Calculated properties

## beta1-AlCu3 [Fm-3m], (110) facet
DFT (r2SCAN) results
WF: 4.82 eV

## MoHfN3 [Cmcm], (001) facet
DFT (r2SCAN) results
WF: 4.03 eV

## KB3CN2 [Amm2], (100) facet
DFT (r2SCAN) results
WF: 1.59 eV

## Pt2Fe4Ca [P42/mnm], (100) facet
DFT (r2SCAN) results
WF: 2.91 eV

## Pt5Si4 [I4/m], (121) facet
DFT (r2SCAN) results
WF: 4.89 eV

## orthorhombic Y3Ge5, (010) facet
DFT (r2SCAN) results
WF: 3.96 eV

## ZnHf [Pm-3m], (110) facet
DFT (r2SCAN) results
WF: 4.29 eV

## Ti2GaAl [P4/mmm], (221) surface
DFT (r2SCAN) results
WF: 4.03 eV

## Zr2CO [I41/amd], (100) facet
DFT (r2SCAN) results
WF: 2.32 eV

## MgNdSi2 [I41/amd], (116) facet
DFT (r2SCAN) results
WF: 3.89 eV

## AgBi2Te4 [P-3m1], (0001) surface
r2SCAN+rVV10 results
WF: 5.09 eV

## LuReC2 [P63/mmc], (10-11) surface
DFT (r2SCAN) results
WF: 2.95 eV

## Hf27Li9N32 [R-3m], (0001) facet
DFT (r2SCAN) results
WF: 2.66 eV

## KIrTe3 [P21/m], (001) surface
r2SCAN+rVV10 results
WF: 1.31 eV

## BaCoGaGe2 [I4mm], (110) surface
DFT (r2SCAN) results
WF: 3.49 eV

## Ga2ZnTa [Cmmm], (110) facet
DFT-PBEsol results
WF: 4.27 eV

## SrNiCu4 [Cmmm], (201) surface, no spin
DFT (r2SCAN) results
WF: 3.43 eV

## Eu3(BO3)2 [C2/c], (20-1) surface
DFT (r2SCAN) results
WF: 2.45 eV

## W2TaB3 [Cmcm], (111) facet
DFT (r2SCAN) results
WF: 4.61 eV

## AlPd2Li [Fm-3m], (210) facet
DFT (r2SCAN) results
WF: 3.87 eV

## Sc2B3C [Imm2], (010) facet
DFT (r2SCAN) results
WF: 3.84 eV

## Ga2Co2Ta3 [I4/mmm], (001) facet
DFT (r2SCAN) results
WF: 3.42 eV

## MnFeSi2 [P21], (102) surface
DFT (r2SCAN) results
WF: 4.46 eV

## CuNb6Te [Pm-3], (201) facet
DFT (r2SCAN) results
WF: 3.90 eV

## IrHfGe [Pnma], (101) facet
DFT (r2SCAN) results
WF: 3.98 eV

## Ta2Nb3Re5 [P4/mmm], (110) surface
DFT (r2SCAN) results
WF: 4.71 eV

## WZrC2 [P63/mmc], (10-13) facet
DFT (r2SCAN) results
WF: 3.43 eV

## BeZrSi [P63/mmc], (10-11) facet
DFT (r2SCAN) results
WF: 3.68 eV

## Ir4Re3 [P63/m], (0001) facet
DFT (r2SCAN) results
WF: 5.43 eV

## AlGa2Sc [P4/mmm], (221) facet
DFT (r2SCAN) results
WF: 4.02 eV

## Zr2W3Re [Pmma], (011) surface
DFT (r2SCAN) results
WF: 2.93 eV

## Nb5CoGa2 [I4/mcm], (101) surface
DFT (r2SCAN) results
WF: 4.07 eV